First-principles data

crystal & space group & system & experiment & functional & remark & result \\
\hline
ScYN2 & C2 & - & - & PBE & - & avg. distance from Y to its 6 NNs 2.395 Å \\
alpha-cristobalite SiO2 & P41212 & neutral O vacancy, 24-atom cell & undoped SiO2 (phase not stated): band gap 9.0 eV (indirect) & PBE0@PBE & - & computed widest gap in the density of states around E$_F$ 7.727 eV; computed energy gap between occupied and unoccupied states 7.727 eV \\
CV$_2$ & P$\bar{3}$m1 & O$_{i}^{0}$, periodic cell with 27 atoms & - & rev-vdW-DF2 & - & N(E) within ~0.4 eV of E$_F$ 0.549 states/eV per atom \\
ordered Zr$_{0.25}$Ti$_{0.75}$O$_2$ & C222 & v$_{O}^{0}$ (site 1 of 3), periodic cell with 36 atoms & - & PBE & doubtful: the moment doesn't fit the electron count, so bands are partly filled on this k-mesh & net μ$_{spin}$ per cell 1.333 μ_B; maximum atom-resolved spin moment 0.121 μ_B \\
Hf$_3$CN$_2$ & Immm & - & - & PET-OMat-S (machine-learned potential) & - & Hill shear modulus 158.1 GPa; E$_{Hill}$ 391.1 GPa; max. Γ phonon freq. (computed cell) 601.5 cm-1; energy of mixing ΔE$_{mix}$ (reference states: HfN and HfC, both in space group Fm$\bar{3}$m) -52.74 meV atom⁻¹; isotropic Poisson ratio (VRH) 0.237; polycrystalline longitudinal elastic wave velocity v$_l$ 5.870 km s⁻¹ \\
LiNa$_5$C$_6$ & Imm2 & (010) face, 18.2 Å thick & - & HSE06@PBE & - & EA 1.09 eV \\
BiBaLi & P$\bar{6}$2m & (10$\bar{1}$0) face, 14.5 Å thick & - & PBE & - & average nearest-neighbor distance 3.240 Å; slab thickness d between the centres of the outermost atoms 13.38 Å; closest atom–atom distance 3.094 Å \\
AsSbBrCl$_2$I$_3$ & - & two-dimensional (2D) nanosheet & - & r²SCAN & doubtful & EA 3.86 eV \\
GeAsSe & - & v$_{As}^{0}$ in a sheet, 24-atom cell, chemical potentials of the pure elements & - & PBE & - & energy of formation 1.53 eV \\
ordered Ge$_{0.25}$Si$_{0.75}$O$_2$ & Cmmm & - & - & SevenNet-0+D3(BJ) (machine-learned potential) & - & cell volume per atom 8.3 Å³ per atom \\
Na2ZrMoO6 & R3 & - & - & MACE-MPA-0 (machine-learned potential) & - & cell volume per atom 12.7 Å³ per atom \\
ReRu & R-3m & (11-20) surface, 6.8 Å film & - & PET-OMAD-S (machine-learned potential) & - & surface energy 3.28 J/m² \\
ordered Al$_{0.25}$Ga$_{0.75}$P & P$\bar{4}$3m & - & - & GFN1-xTB (tight binding) & - & cell volume per atom 22.2 Å³ per atom \\
GaAl$_3$In$_4$P$_8$ & P3m1 & - & - & MACE-MPA-0 (machine-learned potential) & - & polycrystalline shear wave velocity 3.097 km s⁻¹; elastic-constant Debye temperature T$_D$ 359.1 K \\
CoFeCeP$_2$ & I$\bar{4}$m2 & (100) face, 7.5 Å thick & - & PBEsol & doubtful & work function φ 4.12 eV \\
SnGeS2 & - & sheet & - & PBEsol & - & VBM depth below vacuum 4.87 eV \\
Ta$_2$HfC$_3$ & P$\bar{3}$m1 & (10$\bar{1}$0) face, 5.5 Å thick & - & PBEsol & - & average nearest-neighbor distance 2.039 Å; slab thickness d between the centres of the outermost atoms 4.325 Å; closest atom–atom distance 1.984 Å \\
zinc telluride & - & (110) face, 4.4 Å thick & bulk ZnTe (F-43m): band gap 2.26 eV (bulk) & PBE & - & computed smallest direct gap 2.340 eV \\
MgPbSeTe & R3m & Au$_{Mg}$, Au doping level: 14.3% & - & r²SCAN & - & unit cell dimension a 4.247 Å; c 21.17 Å; average bond length at the dopant site (6 nearest neighbors) 2.928 Å; change in cell volume per atom -0.550 % \\
YSc2In2N5 & C2/m & (100) surface, 9.4 Å film & - & SevenNet-l3i5+D3(BJ) (machine-learned potential) & - & surface energy 2.12 J/m² \\
Ge2Sb2Te5 & Cm & (010) surface, 6.0 Å film & - & SevenNet-l3i5 (machine-learned potential) & - & surface energy 0.06 J/m² \\
Nb$_2$TaN$_3$ & Cm & - & - & r²SCAN & doubtful & N(E) within ~0.2 eV of E$_F$ 0.058 states/eV per atom \\
ordered Zr$_{0.5}$Ti$_{0.5}$O$_2$ & P2$_1$ & (100) face, 9.9 Å thick & - & PBE+U & - & surface energy 1.24 J/m² \\
VTaAl$_2$O$_8$ & Cm & Va$_{Al}^{0}$ (site 1 of 2), periodic cell with 36 atoms & - & r²SCAN & - & net μ$_{spin}$ per cell 1 μ_B; maximum atom-resolved spin moment 0.616 μ_B \\